First-principles data

tantalum [Im3̄m, cubic], rhenium atoms randomly occupying tantalum lattice sites, 12.0 per 100 lattice sites; PBEsol; typical Re–Re nearest-neighbor distance 3.01 Å; typical distance d(Re–Ta) to the closest Ta atom 2.74 Å; typical Ta–Ta nearest-neighbor distance 2.79 Å